DFT results

TaWS2Se2 [R3m, #160], Br_Se defect (next to 3 W), 1 in every 8 substituted by r2SCAN+D3(BJ) → ΔE_sub 0.84 eV
SrAuBi2 [P4/nmm, #129] by PBEsol → lowest optical-branch frequency at the BZ center (negative for an imaginary mode) 19.11 cm^-1
Ba5Nb4O15 [P-3m1], V substituting for Nb (6-fold site), 1 in 4 by HSE06 → calculated largest Eg near the Fermi energy 3.263 eV, calculated gap between the highest occupied and lowest unoccupied levels 3.263 eV; vs experiment: undoped Ba5Nb4O15 (P-3m1): band gap 3.8 eV
Sn8Ge2S9Se [P1], neutral Sn-on-Ge antisite (next to 5 S and 1 Se), 40-atom cell by PBEsol (remark: doubtful: the k-points may have missed a band edge, or a crossing of bands) → calculated gap between the highest occupied and lowest unoccupied levels 0.048 eV
HfAgZn (10-10) surface [P-62m, #189], slab thickness = 20.1 Å by HSE12s (remark: doubtful: it includes the strain energy of another functional's geometry) → specific surface energy 1.55 J/m²
Cu4AlGa3Se2Te6 [P1, #1] by sX-LDA (remark: doubtful: it includes the strain energy of another functional's geometry) → ΔH_mix relative to Cu2Ga2SeTe3 (Cm) and Cu2Al2SeTe3 (Cm) 1.021 meV/atom
VOF2 [Pnn2, #34], Mn_V defect, 1 in every 8 substituted by r2SCAN+rVV10 → ΔE_sub 2.66 eV
GdTe3, free-standing 2D crystal by HISS → D(E) averaged from about 0.4 eV below to about 0.4 eV above EF 0.158 states/eV per atom, maximum spin magnetic moment on a single atom 7.088 μ_B
Nb5Se4 [I4/m, #87], Ga_Nb defect (7-fold site), 1 in every 15 substituted by optB88-vdW → D(E) averaged from about 0.4 eV below to about 0.4 eV above EF 0.536 states/eV per atom
Sc2InAlN4 (1 1 0) surface [P4/mmm, #123], slab thickness = 6.7 Å by r2SCAN+D3(BJ)-ATM → ionization energy 3.99 eV
Sr2ZnO3 [C2/c, #15], Ga_Zn defect, 1 in every 4 substituted by HSE06 → ΔE_sub 0.94 eV
In7AlP8 [Fmm2] by r2SCAN+SOC → formation energy from the elements -0.42 eV/atom
La4Zn4SiGe3 [Imm2, #44] by PBEsol → formation energy from the elements -0.70 eV/atom
Zr3Sb4 [I4/mmm, #139], Hf_Zr defect (14-fold site), 1 in every 15 substituted by PET-OMat-S (machine-learned potential) → ΔE_sub 0.51 eV
CeRu2P2 (1 0 0) surface [I4/mmm, #139], slab thickness = 6.0 Å by r²SCAN → calculated band-gap energy 0.00 eV
SrPtAl2 [R-3m], neutral Pt-on-Al antisite, 32-atom cell by HSE06 → D(E) averaged from about 0.4 eV below to about 0.4 eV above EF 0.418 states/eV per atom
Ca3STe2 (11-20) surface [P-3m1, #164], slab thickness = 8.6 Å by r²SCAN → calculated band-gap energy 2.22 eV
LaScAl2 [Fm-3m, #225], neutral Va_Sc defect, relative to the pure elements, supercell of 32 atoms by SevenNet-0 (machine-learned potential) → formation enthalpy 2.08 eV
Co3Ni2O8 [C2/m, #12], neutral Va_O defect (next to 2 Co and 1 Ni), relative to the pure elements, supercell of 26 atoms by r²SCAN → formation enthalpy 2.43 eV
Nb2W2Se7Te [P1, #1], As_Se defect (site 3 of 7), 1 in every 14 substituted by r2SCAN+D3(BJ) → a 3.412 angstrom, b-axis length 5.916 angstrom, length of lattice vector c 13.43 angstrom, average bond length at the dopant site (3 nearest neighbors) 2.546 angstrom, lattice volume change on a per-atom basis -0.467 %
La4RhPd (1 0 1) surface [P4/mcc, #124], slab thickness = 9.5 Å by HSEsol → calculated band-gap energy 0.00 eV
BaMnPtO6 [P312] by HISS → net magnetic moment μ 0.11 Bohr magnetons per atom
CdPbO3 [R-3, #148], P_O defect, 1 in every 18 substituted by HSE12 → calculated largest Eg near the Fermi energy 0.590 eV, calculated gap between the highest occupied and lowest unoccupied levels 0.590 eV, total magnetic moment per cell 1 μ_B, maximum spin magnetic moment on a single atom 0.558 μ_B
CaMg8Rh4 [C2/m, #12], neutral B_i defect, 26-atom simulation cell by PBEsol → D(E) averaged from about 0.4 eV below to about 0.4 eV above EF 0.460 states/eV per atom
Ag2SnSSe2 (0 1 0) surface [Cmc2_1, #36], slab thickness = 10.9 Å by HSE06 → conduction band minimum below the vacuum level 4.55 eV
KBrF4 [I4/mcm], neutral F interstitial, 24-atom cell by HSE06 → calculated largest Eg near the Fermi energy 4.111 eV, calculated gap between the highest occupied and lowest unoccupied levels 0.931 eV, total magnetic moment per cell 1 μ_B, maximum spin magnetic moment on a single atom 0.624 μ_B
TaCuAl6 [P4/mmm, #123], Zn_Cu defect, 1 in every 4 substituted by HSE06 → D(E) averaged from about 0.4 eV below to about 0.4 eV above EF 0.418 states/eV per atom
ScTi2PtN (1 0 0) surface [I4/mcm, #140], slab thickness = 11.4 Å by HSE06 → calculated band-gap energy 0.00 eV
Mg3Hg2Se5 (1 0 0) surface [I-4m2, #119], slab thickness = 4.3 Å by HSE06 → specific surface energy 0.28 J/m²
B2 PdAl [Pm-3m, #221], Ni_Pd defect, 1 in every 16 substituted by MS0 (remark: doubtful: it includes the strain energy of another functional's geometry) → ΔE_sub 0.81 eV
WRh8 (1 0 0) surface [I4/mmm, #139], slab thickness = 8.1 Å by GAM → calculated band-gap energy 0.00 eV
YRu2GeC [Cmcm, #63], La_Y defect, 25% La substitution by BLYP → D(E) averaged from about 0.4 eV below to about 0.4 eV above EF 0.621 states/eV per atom